First-principles data

* CaAuAs (P31m), neutral Ca vacancy, 27-atom cell: PBEsol electronic density of states near the Fermi level (within about 0.4 eV) 0.272 states/eV per atom
* InPd4BiSb2 (Imm2): PBEsol longitudinal sound speed in the polycrystalline material 3.855 km/s, shear sound speed (polycrystalline) 1.589 km/s, Debye temperature (elastic) 195.8 K